CaZn2Bi2 (P-3m1), (11-20)-oriented surface, 9.1 Å thick film; r2SCAN+SOC; E_vac − E_CBM: 3.20 eV
Ba3FeN3 (P63/m), N-site P (P_N), sublattice concentration 1/12; GGA-PBEsol; lattice parameter c: 5.585 Å; average distance from the dopant atom to the nearest neighboring atom: 2.090 Å; per-atom volume change ΔV/V0: 4.795 %
MgAg2GeSe4 (I-4); PET-OMat-S (machine-learned potential); elastic modulus C44: 19.61 GPa; ν (Hill average): 0.354; speed of sound (longitudinal, polycrystalline): 3.638 km s⁻¹; transverse sound velocity vt of the polycrystalline aggregate: 1.728 km s⁻¹; Debye characteristic temperature from elastic data: 193.7 K
MgHg3Zn2Te6 (P3m1), neutral native Hg interstitial (Hg_i), simulation box of 36 atoms; HSE06 hybrid DFT; calculated max. energy gap near EF: 0.513 eV; calculated E_gap (HOMO-LUMO): 0.513 eV